DFT results

1. amorphous Si3N4 with 4.3×10¹⁴ cm⁻² NH2 and 4.3×10¹⁴ cm⁻² NH, reaction N-H* + Ru(EtCp)2 → N-Ru(EtCp)* + EtCpH (Ru(EtCp)2 = bis(ethylcyclopentadienyl)ruthenium) at a full inhibitor layer of pinacolborane (bound by HBpin + H* → BC6H12O2* + H2; 1.7 per nm²), less one molecule per cell,, 1.16 nm² cell: r²SCAN+rVV10 (remark: one patch of a glass that a learned potential made; the slab has a lower form) Bader charge of the reacting N atom at the transition state -1.62 e, Bader charge of the reacting H atom at the transition state 0.29 e, Bader charge of the reacting Ru atom at the transition state 0.80 e, Bader charge of the reacting C atom at the transition state -0.16 e
2. clean W(110) surface, reaction [C2H6N]* + WF6 → F* + [C2H6N]WF5 at a full inhibitor layer of bis(dimethylamino)dimethylsilane (bound by SiMe2(NMe2)2 → SiC4H12N* + C2H6N*; 1.3 per nm²), 1.48 nm² cell: r²SCAN+rVV10 (remark: an unconfirmed saddle; other bonds change too) Bader charge of the reacting N atom at the transition state -1.21 e, Bader charge of the reacting F atom at the transition state -0.72 e
3. bare Ru(0001), reaction [C6H5FN]* + Ru(tmm)(CO)3 → [C6H5FN]Ru(tmm)(CO)2* + CO (Ru(tmm)(CO)3 = tricarbonyl(trimethylenemethane)ruthenium) at a full inhibitor layer of FC6H4NH2 (bound by FC6H4NH2 → C6H5NF* + ½ H2; 2.5 per nm²), 1.57 nm² cell: r²SCAN+rVV10 (remark: an unconfirmed saddle) Bader charge of the reacting N atom at the transition state -1.14 e, Bader charge of the reacting Ru atom at the transition state 0.86 e, Bader charge of the reacting C atom at the transition state 1.09 e
4. clean Rh(111) surface, reaction [C6H5N]H* + Ru(EtCp)2 → [C6H5N]Ru(EtCp)* + EtCpH (Ru(EtCp)2 = bis(ethylcyclopentadienyl)ruthenium) at a full inhibitor layer of aniline (bound by aniline → C6H6N* + ½ H2; 3.0 per nm²), 0.99 nm² cell: r²SCAN+rVV10 (remark: r2SCAN+rVV10's magnetism here may be an artefact) Bader charge of the reacting N atom at the transition state -1.25 e, Bader charge of the reacting H atom at the transition state 0.24 e, Bader charge of the reacting Ru atom at the transition state 0.84 e, Bader charge of the reacting C atom at the transition state -0.11 e
5. bare TiN(100), reaction [C6H6N]* + TiBr4 → Br* + [C6H6N]TiBr3 at a full inhibitor layer of aniline (bound by aniline → C6H6N* + ½ H2; 4.5 per nm²), 1.78 nm² cell: r²SCAN+rVV10 Bader charge of the reacting N atom at the transition state -1.27 e, Bader charge of the reacting Br atom at the transition state -0.60 e
6. amorphous HfO2 with no terminating surface groups, reaction [C6H6N]* + Ru(tmm)(CO)3 → [C6H6N]Ru(tmm)(CO)2* + CO (Ru(tmm)(CO)3 = tricarbonyl(trimethylenemethane)ruthenium) at a full inhibitor layer of aniline (bound by aniline → C6H6N* + H*; 1.7 per nm²), less one molecule per cell,, 1.19 nm² cell: r²SCAN+rVV10 (remark: an unconfirmed saddle; one patch of a glass that a learned potential made; the reference layer relaxed to a lower form) Bader charge of the reacting N atom at the transition state -1.29 e, Bader charge of the reacting Ru atom at the transition state 0.90 e, Bader charge of the reacting C atom at the transition state 1.11 e
7. NH2-terminated α-cristobalite SiO2(101) (4.9 NH2/nm²), reaction Ru(tmm)(CO)3 → Ru(tmm)(CO)2* + CO (Ru(tmm)(CO)3 = tricarbonyl(trimethylenemethane)ruthenium), 1.63 nm² cell: r²SCAN+rVV10 (remark: the slab has a lower form; the surface is metastable, as it has a lower form) Bader charge of the reacting N atom at the transition state -1.56 e, Bader charge of the reacting Ru atom at the transition state 0.89 e, Bader charge of the reacting C atom at the transition state 1.12 e
8. Mo native oxide, modeled as a-MoO3 with 4.1 OH/nm², reaction [C4H12NSi]* + Ru(tmm)(CO)3 → [C4H12NSi]Ru(tmm)(CO)2* + CO (Ru(tmm)(CO)3 = tricarbonyl(trimethylenemethane)ruthenium) at a full inhibitor layer of bis(dimethylamino)dimethylsilane (bound by SiMe2(NMe2)2 + H* → SiC4H12N* + C2H7N; 2.0 per nm²), 1.46 nm² cell: r²SCAN+rVV10 (remark: an unconfirmed saddle; one patch of a glass that a learned potential made) Bader charge of the reacting N atom at the transition state -1.48 e, Bader charge of the reacting Ru atom at the transition state 0.87 e, Bader charge of the reacting C atom at the transition state 1.11 e
9. amorphous Si2N2O with 1.7 NH2, 3.4 OH and 3.4 NH per nm², reaction N-H* + Hf(OtBu)4 → N-Hf(OtBu)3* + tBuOH (Hf(OtBu)4 = tetrakis(tert-butoxo)hafnium), 1.18 nm² cell: r²SCAN+rVV10 (remark: crowded by its periodic images; one patch of a glass that a learned potential made; the slab has a lower form) Bader charge of the reacting N atom at the transition state -1.77 e, Bader charge of the reacting H atom at the transition state 0.57 e, Bader charge of the reacting Hf atom at the transition state 2.66 e, Bader charge of the reacting O atom at the transition state -1.23 e